Computed values

In5AsSb4 (R3m) by HSE06 => calculated bandgap 0.00 eV
Au₂BaSiS₃Se (#1) by HSE06 => calculated bandgap 1.79 eV